DFT results

Pd9AuTe2 (space group P4/mmm, no. 123); r2SCAN meta-GGA; colour CIELAB (L*): 84; colour CIELAB (a*): 1; colour CIELAB (b*): 3; colour CIELAB (C*): 3
CsMn4Cl9 (space group I41/a, no. 88); HSE06 hybrid DFT; computed band gap: 5.29 eV